DFT results

[HSE06+BSE] monoclinic SrTiO3 in No. 11, [001] axis strained uniaxially by +1.5%: electron–hole binding energy of the lowest direct excitonic state = 1.826 eV, E_X (lowest bright state) = 4.318 eV, real part of the complex refractive index at 589 nm with excitonic effects = 1.946; vs lab value: unstrained SrTiO3 (Pm-3m): refractive index = 2.41 (visible light)